First-principles data

When ZnO (zinc oxide) (P42/mnm) is calculated with DFT-PBE (remark: doubtful), the static permittivity is 10.5. In the lab, ZnO (P63mc) shows a static permittivity of 8.5 (300 K).